| crystal | space group | system | functional | remark | result |
|---|---|---|---|---|---|
| CsNa2H2F | No. 71 | V_H (q = 0), 30-atom simulation cell, with respect to the elemental phases | DFT-LDA | doubtful: it includes the strain energy of another functional's geometry | energy of formation 0.88 eV |
| Sc2TeSe | No. 194 | I_Te, site fraction 1/8 | GGA-PBEsol | - | energy of substitution 0.80 eV |
| Zr2AuGe2 | No. 127 | (100) slab, d_slab = 6.8 Å | r2SCAN+SOC | doubtful: it includes the strain energy of another functional's geometry | surface energy 1.61 J/m^2 |
| Ga2Al2AsSb3 | Pmm2 | - | CAM-B3LYP | - | calculated widest band gap in the vicinity of the Fermi level 3.094 eV; calculated energy separation between the highest filled and lowest empty states 3.094 eV |